Calculated properties

- Mn$_2$YO$_4$ (C2/c): PBE (remark: not the ground state) shortest distance from Mn to another atom 1.966 Å